## CuIr2O6 (01-11) (P321)
DFT-r2SCAN results
E_surf: 1.5 J/m2

## BaMn(SO4)2 (01-11) (P321)
r2SCAN+U results
E_surf: 0.5 J/m2

## Hf3InN (111) (Pm-3m)
DFT-r2SCAN results
E_surf: 1.5 J/m2

## Ni17B8 (100) (Fm-3m), no spin
DFT-r2SCAN results
E_surf: 2.2 J/m2

## UCo2B2 (116) (I4/mmm)
DFT-r2SCAN results
E_surf: 2.3 J/m2

## Sm4Re3Al5 (010) (P21/m)
DFT-r2SCAN results
E_surf: 1.4 J/m2

## TiOI2 (Cmc21), (210) surface
DFT-r2SCAN results
E_surf: 0.0 J/m2

## Zn8I2O15 (0001) (P-31m)
DFT-r2SCAN results
E_surf: 0.5 J/m2

## LiGaS2 (211) (I-42d)
r2SCAN+rVV10 results
E_surf: 0.8 J/m2

## CsCl-type TiFe (211), no spin
DFT-r2SCAN results
E_surf: 3.2 J/m2

## Hf2AlC MAX phase (10-11)
DFT-r2SCAN results
E_surf: 2.2 J/m2

## scheelite-type SrCrO4 (112), no spin
DFT-r2SCAN results
E_surf: 0.5 J/m2

## Pt3GaGe5 (010) (Imm2)
DFT-r2SCAN results
E_surf: 0.8 J/m2

## LiFeO2 (001) (Cmc21)
DFT-r2SCAN results
remark: may be polar
E_surf: 0.9 J/m2

## CoRuSiP (120) (Pmn21), no spin
DFT-r2SCAN results
E_surf: 2.1 J/m2

## LaYPd5Si2 (102) (P4/mmm)
DFT-r2SCAN results
E_surf: 1.4 J/m2